DFT results

We ran r²SCAN+rVV10 on a nanosheet of monoclinic RhTeCl [C2/m, #12] (3 layers) and found that its directional harmonic mean hole mass ⟨1/m<sub>h</sub>*⟩⁻¹ is 3.057 m₀.
We ran rVV10 on the point defect N<sub>S</sub> (next to 2 Mo and 1 Nb) in monoclinic Mo<sub>3</sub>NbS<sub>3</sub>Se<sub>5</sub> [Cm, #8] (1 in 6) (remark: doubtful: it relaxed to a cell whose proportions differ from the given one's by over 8%) and found that its ΔE<sub>sub</sub> is 1.60 eV.